Simulation summary

1. Li4Si2H in Cmmm, No. 65: PBEsol with the coupling to phonons γ 1.67 mJ/(mol K²)
2. TlSr2FeO5 in P4/mmm, No. 123: r2SCAN maximum magnetic moment on an individual atom 3.50 μ_B, magnetization 0.00 T, FM stabilisation energy against the most favourable competing order -13 meV per magnetic atom
3. Nb3Se2 in I4/mmm, No. 139: optB86b-vdW heat of formation -0.62 eV atom⁻¹
4. FeNiSn4 in I422, No. 97: r2SCAN calculated bandgap energy 0.00 eV
5. Ca7Mg5Te4O24 in R3, No. 146: r2SCAN calculated bandgap energy 3.98 eV
6. Ca3Pt in Pnma, No. 62: r2SCAN magnetization M 0.00 μB per atom
7. NaTlIn2Se4 in I422, No. 97: r2SCAN+rVV10 V/N 26.5 Å3/atom
8. InGaS3 in P-3m1: G0W0 from r2SCAN (with r2SCAN's spin-orbit coupling added) calculated direct bandgap Eg,dir (G0W0 with SOC) 1.96 eV, calculated difference between the direct and fundamental band gaps (G0W0+SOC) 0.00 eV
9. NaTaOCl4 in C2: r2SCAN high-frequency dielectric constant 3.57
10. AlWO4 in C2/m, No. 12: r2SCAN+U ρ 7.67 g cm⁻³, ΔE vs. competing phases -22 meV/atom [experiment: density 7.69 g/cm³ (single crystal)]
11. L12 Pd3Sn in Pm-3m, No. 221: r2SCAN, for the best-conducting or the mean polarisation lowest plasmon energy (best-conducting or mean polarization) 21.37 eV
12. BaRhSi in Pnma, No. 62: r2SCAN, from the optical spectrum Drude plasma frequency 2.43 eV
13. Sc2Re2C3 in C2/m, No. 12: r2SCAN magnetization M 0.00 μB per atom
14. RbCl3 in I4/mcm, No. 140: r2SCAN+rVV10 pressure derivative of the average refractive index (dn/dP) 67.02 10⁻³ per GPa, highest AO figure of merit for longitudinal acoustic waves 270.83 10⁻¹⁵ s³/kg, max. Brillouin FOM (n⁷p²/ρv) 5697 10⁻⁹ m² s/kg
15. KBaSiP2 in Fmmm, No. 69, gap: HSE06, wavelength: 589, thickness: 50: r2SCAN calculated Kane energy at the minimum direct band gap 0.40 eV
16. CsMg2SbH2 in P-3m1, No. 164: r2SCAN+rVV10 magnetization M 0.00 μB per atom